Calculated properties

We ran ωB97X-D3(BJ) on gaseous Ga(CH3O)3 and found that its dipole moment is 0.00 D.